DFT results

DFT-PBE gives BaSrGa$_{4}$Te$_{8}$ (C2) (+0.75% strain applied along the [001] axis) a calculated min. direct gap of 0.606 eV.
PET-OMAD-S+D3(BJ) (machine-learned potential) predicts that GaAlO$_{3}$ (Cm) (+2% (001) biaxial strain, out-of-plane dimension fixed) has an energy relative to the unstrained structure of 9.997 meV/atom and an average of the two in-plane principal stresses (tension taken as positive) of 7.789 GPa.
SevenNet-0 (machine-learned potential) predicts that Sc2InGaO6 (R3) (-3% uniaxial strain along [0001], other dimensions held) has an energy relative to the unstrained structure of 7.710 meV/atom and a σ (uniaxial, tension positive) of -7.032 GPa.
HSE06@PBE gives MgZn$_{5}$O$_{6}$ (P3m1) (+2% isotropic strain within the (0001) plane) a calculated min. direct gap of 2.792 eV.
DFT-r2SCAN predicts that Hf$_{2}$VN$_{3}$ (P$\bar{3}$m1) has a mean atomic volume of 10.7 Å³/atom.
HSEsol gives Bi$_{2}$YAlO$_{6}$ (P4/mmm) a calculated min. direct gap of 0.698 eV.
optB86b-vdW gives ReMoS$_{2}$Se$_{2}$ (Pm) a mean density of states in a window of roughly ±0.4 eV centred on E$_{F}$ of 0.390 states/eV per atom.
DFT-PBE predicts that ordered Hf$_{0.25}$Ti$_{0.75}$Si (Pmmm) has a mean atomic volume of 15.5 Å³/atom.
DFT-PBE predicts that InAlN2 (P3m1) (+0.5% biaxial strain in the (0001) plane) has a calculated min. direct gap of 1.016 eV. Experiment gives Al0.5In0.5N (alloy, wurtzite, P63mc) an optical gap of 2.56 eV (film, sputtered on sapphire, degenerate n-type 10^20-10^21 cm-3, Burstein-Moss shifted).
PET-OMat-S (machine-learned potential) predicts that RuNi3Sn4 (R3) has a formation energy from the elements of -0.06 eV per atom.
DFT-PBEsol predicts that NaAgCl$_{2}$ (P$\bar{3}$m1) (remark: doubtful) has a hole eff. mass (directional harmonic avg.) of 1.410 m_0.
GFN1-xTB (tight binding) predicts that Si$_{8}$CGe$_{7}$ (Amm2) (-1% strain applied along the [100] axis) has a mean atomic volume of 21.1 Å³/atom.
DFT (LDA) gives CuPt-ordered InGaSb2 (R3m) (at 2 GPa) a frequency of the lowest Γ-point optical mode (negative values denote imaginary frequencies) of 32.69 cm-1.
DFT-PBE predicts that a sheet of Zn3GeSSe2Te has a calculated E$_{gap}$ of 1.34 eV.
r2SCAN+D3(BJ) predicts that Sc$_{3}$Ga$_{2}$AlN$_{6}$ (Cm) has a hole eff. mass (directional harmonic avg.) of 0.651 m_0.
WC gives Ti$_{4}$CrN$_{5}$ (R$\bar{3}$m) (at 12 GPa) a total magnetic moment per atom of 0.20 Bohr magnetons per atom.
PET-OMat-S (machine-learned potential) predicts that AuInSn$_{2}$ (P$\bar{3}$m1) has a G$_{VRH}$ of 6.76 GPa, a VRH Young's modulus of 18.85 GPa, a C11 of 44.10 GPa, a C12 of 33.43 GPa, a C13 of 25.07 GPa and a C33 of 28.04 GPa.
DFT-HSE06 gives Si$_{3}$GeSn$_{2}$ (Imm2) a calculated min. direct gap of 0.811 eV.
DFT (LDA) gives WMo$_{2}$VS$_{8}$ (Pmm2) (+1.5% isotropic strain within the (001) plane) a mean density of states in a window of roughly ±0.4 eV centred on E$_{F}$ of 0.245 states/eV per atom.
DFT-PBE gives Mg4Zn3O7 (R3m) (+0.5% biaxial strain in the (0001) plane) a mean atomic volume of 10.0 Å³/atom.
DFT-PBEsol predicts that Sr$_{2}$NbSnO$_{6}$ (P4/mmm) has a mean density of states in a window of roughly ±0.2 eV centred on E$_{F}$ of 0.324 states/eV per atom.
MEAM (force field) predicts that MnFe$_{2}$ (Cmmm) has a mean atomic volume of 11.9 Å³/atom.
DFT-PBEsol predicts that ordered Sn$_{0.5}$Si$_{0.5}$O$_{2}$ (I$\bar{4}$) (remark: doubtful) has a hole eff. mass (directional harmonic avg.) of 4.517 m_0.
DFT-PBEsol predicts that Mn$_{3}$Fe$_{3}$Ni$_{2}$ (P4mm) (remark: doubtful) has a density of 8.956 g/cm³, a ⟨d$_{NN}$⟩ of 2.421 Å, a cell length a of 3.453 Å, a cell parameter along the c axis of 6.995 Å and a mean Fe-site bond distance (CN = 12) of 2.459 Å.
DFT-PBEsol predicts that Pb$_{2}$AlTaO$_{6}$ (P4/mmm) (remark: doubtful) has an electron band mass of 0.42 m_0.
DFT-PBEsol gives HfZr2GeO8 (Cm) (remark: doubtful) a hole eff. mass (directional harmonic avg.) of 7.635 m_0.
PET-OMat-S (machine-learned potential) gives TiSi$_{3}$Ge$_{4}$ (P$\bar{4}$3m) a formation energy from the elements of 0.23 eV per atom.
DFT-r2SCAN predicts that La$_{4}$LuSc$_{3}$O$_{12}$ (P$\bar{1}$) (+1% strain applied along the [001] axis) has an electron band mass of 1.46 m_0.
rSCAN gives a nanosheet of MnFePBr a total magnetic moment per atom of 1.08 Bohr magnetons per atom.
DFT-PBEsol gives CaCdGeP$_{2}$ (P6$_{3}$mc) (+2% strain applied along the [11$\bar{2}$0] axis) (remark: without LO-TO splitting) a highest optical phonon frequency at Γ of 302 cm-1.
DFT-PBEsol gives ordered Cd$_{0.25}$Zn$_{0.75}$O (Amm2) a G$_{VRH}$ of 26.64 GPa, a VRH Young's modulus of 74.36 GPa, a Hill-averaged Poisson ratio of 0.396, a longitudinal wave velocity of the polycrystalline aggregate of 5.182 km s⁻¹ and a transverse sound velocity v$_{t}$ of the polycrystalline aggregate of 2.153 km s⁻¹.
optB88-vdW predicts that zinc-blende Sn$_{0.5}$Ge$_{0.5}$ (at 4 GPa) has a mean density of states in a window of roughly ±0.2 eV centred on E$_{F}$ of 0.036 states/eV per atom.